DFT results

crystal, symmetry, method, remark, result
CrK2OCl5, #8, HSE06, -, volumetric mass density 2.134 g/cm³; mean NN distance 2.322 Å; lattice parameter a 7.587 Å; unit cell dimension b 12.88 Å; c 5.996 Å; lattice angle β of the conventional cell 120.8 °
Hf2InAl, I-4m2, r2SCAN, -, volumetric mass density 10.17 g/cm³; mean NN distance 2.921 Å; lattice parameter a 4.131 Å; c 9.545 Å; average Hf-site bond length (12 nearest neighbors) 3.078 Å
ScK2SbTeS3, #6, r2SCAN, -, volumetric mass density 3.592 g/cm³; mean NN distance 2.794 Å; lattice parameter a 7.112 Å; unit cell dimension b 4.048 Å; c 7.920 Å; lattice angle β of the conventional cell 108.1 °
Al2Ni3Si, #123, r2SCAN, -, volumetric mass density 6.254 g/cm³; mean NN distance 2.424 Å; lattice parameter a 2.840 Å; c 8.496 Å; mean radius of the first coordination shell around the nickel site 2.578 Å
GaTi2LaC, #123, r2SCAN, -, volumetric mass density 5.506 g/cm³; mean NN distance 2.419 Å; lattice parameter a 4.326 Å; c 5.098 Å; average Ga-site bond length (12 nearest neighbors) 3.248 Å
Cr3NbC4, #221, r2SCAN, -, volumetric mass density 6.327 g/cm³; mean NN distance 2.136 Å; lattice parameter a 4.271 Å; average bond length from Nb to its 6 closest atoms 2.136 Å; average bond length from Cr to its 6 closest atoms 2.136 Å
Al3Cu5, #65, PBEsol, -, volumetric mass density 6.670 g/cm³; mean NN distance 2.519 Å; lattice parameter a 5.671 Å; unit cell dimension b 11.19 Å; c 3.130 Å; mean radius of the first coordination shell around the copper site 2.671 Å
W2Nb2O11, #166, HSE06+D3, -, volumetric mass density 5.169 g/cm³; mean NN distance 1.808 Å; lattice parameter a 5.633 Å; c 25.59 Å; average Nb-site bond length (6 nearest neighbors) 1.964 Å
WTa3As4, #5, r2SCAN, -, volumetric mass density 12.52 g/cm³; mean NN distance 2.588 Å; lattice parameter a 4.847 Å; unit cell dimension b 11.59 Å; c 4.846 Å; lattice angle β of the conventional cell 90.30 °
AgGeSb, P213, r2SCAN, -, volumetric mass density 7.289 g/cm³; mean NN distance 2.668 Å; lattice parameter a 6.507 Å; average Ag-site bond length (6 nearest neighbors) 2.715 Å
ScSBr, C2/m, HSE06+D3, -, volumetric mass density 2.980 g/cm³; mean NN distance 2.508 Å; lattice parameter a 13.69 Å; unit cell dimension b 4.210 Å; c 7.292 Å; lattice angle β of the conventional cell 123.7 °
La2SeSAt2, Cm, r2SCAN+D3(BJ), -, volumetric mass density 5.933 g/cm³; mean NN distance 3.085 Å; average bond length from S to its 4 closest atoms 2.905 Å; average bond length from Se to its 4 closest atoms 2.905 Å
HgCd3MgO5, #1, r2SCAN, -, volumetric mass density 6.871 g/cm³; mean NN distance 2.086 Å; lattice parameter a 5.017 Å; unit cell dimension b 6.076 Å; c 6.122 Å; average bond length from Cd to its 4 closest atoms 2.196 Å
K3SbS2Se2, Fmm2, r2SCAN, -, volumetric mass density 3.070 g/cm³; mean NN distance 2.695 Å; lattice parameter a 10.53 Å; unit cell dimension b 11.78 Å; c 8.046 Å; average bond length from K to its 6 closest atoms 3.361 Å
Mo2Ti, #65, r2SCAN, -, volumetric mass density 8.487 g/cm³; mean NN distance 2.705 Å; lattice parameter a 4.462 Å; unit cell dimension b 13.43 Å; c 3.132 Å; average Ti-site bond length (8 nearest neighbors) 2.741 Å
RuTaK2O6, #225, r2SCAN, not the ground state, volumetric mass density 6.171 g/cm³; average Ta-site bond length (6 nearest neighbors) 1.989 Å